DFT results

Compound  Symmetry  Case  Method  Remark  Surface energy γ [J/m²]
CaMgP  #139  (100) surface, 4.1 Å thin film  DFT-HSE06  doubtful: it includes the strain energy of another functional's geometry  0.79
La$_{2}$PtAs$_{2}$  #194  (10$\bar{1}$0) surface, 7.5 Å thin film  DFT-PBEsol  -  1.33